Calculated properties

Calculations on an adlayer of Cp on Ru/Si-terminated CsCl-type RuSi(110) (slab area 1.7 × 10⁻¹⁴ cm² per cell) with rev-vdW-DF2 yield a work function (4.1 per nm²) of 4.09 eV, a mean Bader charge per adsorbate (4.1 per nm²) of -0.61 e, a work function (4.7 per nm²) of 4.42 eV and a mean Bader charge per adsorbate (4.7 per nm²) of -0.44 e.

Calculations on a free-standing 1.69 nm thick (111) film of PtAl (P213) (24 atomic layers, unlike faces with the top one Pt-terminated and cut 0.87 Å above the next Al layer) with PBEsol on rescaled r2SCAN geometries (remark: this method missed its lab check on elements' work functions) yield a work function (mean of the top and bottom faces) of 4.75 eV.

With rev-vdW-DF2, we obtain for an adlayer of SiH on Ru(0001) (1.02 nm² cell) a work function (9.8 per nm²) of 4.31 eV, a mean Bader charge per adsorbate (9.8 per nm²) of 0.46 e, a work function (11.8 per nm²) of 4.14 eV, a mean Bader charge per adsorbate (11.8 per nm²) of 0.47 e, a work function (13.8 per nm²) of 3.93 eV and a mean Bader charge per adsorbate (13.8 per nm²) of 0.49 e.

Calculations on Al adatom on free-standing graphene with a divacancy having 4 edge C atoms substituted by N (landing site, 70 atoms in the sheet supercell) with r2SCAN+rVV10 yield a work function (on the atom's side) of 3.63 eV.

With r2SCAN on rescaled PBEsol geometries, we obtain for a freestanding 1.81 nm thick membrane with (111) surface orientation, made of Pt (platinum) (Fm$\bar{3}$m, no. 225) (8 ML thick) (remark: this method missed its lab check on elements' work functions) a work function of 5.76 eV.

Calculations on a freestanding 3.92 nm thick membrane with (111) surface orientation, made of Cu (copper) (Fm$\bar{3}$m, no. 225) (19 ML thick) with PBEsol on rescaled r2SCAN geometries (remark: this method missed its lab check on elements' work functions) yield a work function of 4.93 eV.

With rev-vdW-DF2, we obtain for an adlayer of atomic Cl on Al/Ru-terminated RuAl(110) (1.01 nm² cell) a work function (10.9 per nm²) of 5.21 eV, a mean Bader charge per adsorbate (10.9 per nm²) of -0.57 e, a work function (11.8 per nm²) of 5.45 eV and a mean Bader charge per adsorbate (11.8 per nm²) of -0.53 e.

With rev-vdW-DF2, we obtain for an adlayer of CO on Si-terminated hexagonal MoSi2(10-11) (1.07 nm² cell) a work function (0.9 per nm²) of 5.20 eV, a mean Bader charge per adsorbate (0.9 per nm²) of -0.42 e, a work function (3.7 per nm²) of 5.57 eV, a mean Bader charge per adsorbate (3.7 per nm²) of -0.55 e, a work function (5.6 per nm²) of 5.83 eV and a mean Bader charge per adsorbate (5.6 per nm²) of -0.60 e.

With r2SCAN+rVV10, we obtain for an Co(0001) substrate with a pseudomorphic Fe coating (1 atomic layer) a work function of 5.13 eV, a shortest distance from the first layer to substrate Co of 2.42 Å, a Bader charge per atom of the first layer of 0.05 e, a magnitude of the top layer's Hirshfeld spin moment per atom of 2.80 μB and a top layer's d-band centre relative to the Fermi level of -1.19 eV.

With r2SCAN+rVV10, we obtain for a single Na atom on free-standing graphene with a double vacancy in its 555-777 reconstruction (landing site, 70 atoms in the sheet supercell) a work function (on the atom's side) of 3.74 eV.

Calculations on a freestanding 1.82 nm thick membrane with (110) surface orientation, made of NiAl (nickel monoaluminide) (Pm$\bar{3}$m, no. 221) (slab of 9 atomic layers, ordered H adlayer (8.6 atoms/nm²) on the top surface) with DFT (r2SCAN) (remark: this method missed its lab check on elements' work functions) yield a work function (mean of the top and bottom faces) of 4.60 eV.

Calculations on initially unpassivated nickel (100) surface with sulfur adsorbed to an areal density of 12.5 atoms/nm² (periodic surface cell, 0.96 nm² in area) with RPBE//r2SCAN+rVV10 (remark: a rebuilt layer, which a real surface needn't reach; its electronic state is in doubt; r2SCAN+rVV10 missed its lab check on level shifts; this coverage is unstable against its neighbours, or a lower structure was missed) yield a work function of 5.13 eV and a change in work function from the unmodified surface of 0.35 eV.

Calculations on an adlayer of WCp on Si-terminated tetragonal WSi2(112) (slab area 1.24 × 10⁻¹⁴ cm² per cell) with rev-vdW-DF2 yield a work function (3.2 per nm²) of 3.56 eV, a mean Bader charge per adsorbate (3.2 per nm²) of 0.09 e, a work function (4.0 per nm²) of 3.78 eV and a mean Bader charge per adsorbate (4.0 per nm²) of 0.07 e.

Calculations on an adlayer of CH3 on Ir(211) (1.09 nm² cell) with rev-vdW-DF2 yield a work function (6.4 per nm²) of 4.62 eV, a mean Bader charge per adsorbate (6.4 per nm²) of -0.16 e, a work function (8.2 per nm²) of 4.86 eV, a mean Bader charge per adsorbate (8.2 per nm²) of -0.14 e, a work function (9.1 per nm²) of 4.84 eV and a mean Bader charge per adsorbate (9.1 per nm²) of -0.14 e.

Calculations on an adlayer of CH$_{3}$CH(CH$_{3}$)O on the Al-terminated (110) surface of Al$_{3}$Ti (slab area 1.4 × 10⁻¹⁴ cm² per cell) with rev-vdW-DF2 yield a work function (3.6 per nm²) of 2.86 eV, a mean Bader charge per adsorbate (3.6 per nm²) of -0.99 e, a work function (4.3 per nm²) of 2.64 eV, a mean Bader charge per adsorbate (4.3 per nm²) of -0.98 e, a work function (5.0 per nm²) of 2.77 eV and a mean Bader charge per adsorbate (5.0 per nm²) of -0.96 e.

With r2SCAN+rVV10, we obtain for pseudomorphic Re on clean ZrN(100) (1 atomic layer) a work function of 3.97 eV, a shortest distance from the first layer to substrate N of 1.98 Å, a Bader charge per atom of the first layer of -0.25 e, a magnitude of the top layer's Hirshfeld spin moment per atom of 0.00 μB and a top layer's d-band centre relative to the Fermi level of -0.33 eV.